| Crystal | Symmetry | Method | Remark | Energy of mixing from Se and S in the P3121 structure [meV/atom] |
|---|---|---|---|---|
| Se2S | C2 | SCAN | doubtful: it includes the strain energy of another functional's geometry | 13.16 |